Simulation summary

In4GaAlN6 (Cm) by r2SCAN meta-GGA → a-axis length 5.908 Å, lattice constant b 10.25 Å, lattice parameter c 5.484 Å, ρ 6.397 g/cm³, mean nearest-neighbour (NN) spacing 1.998 Å, conventional unit cell angle β 90.05 °